formula	theory	remark	static dielectric constant
a-In-Sn-Al-Ga-O (cation ratio In:Sn:Al:Ga = 35:30:20:15)	r²SCAN	a learned potential made the glass	13.0
a-Si0.761N0.239:H (8 at.% H, mass density 2.144 g cm⁻³)	r²SCAN	a learned potential made the glass	12.6